Crystal	Symmetry	Functional	Density [g/cm³]	Energy above competing phases [meV/atom]	Cohesive energy [eV/atom]
MgSb4Se7	P-3m1, #164	r2SCAN	5.43	34	2.92